Computed values

Cs₂NaLuH₆ (cesium sodium lutetium hydride) (Fm3̄m) was studied in DFT-PBE, where its V/N equals 20 Å3/atom.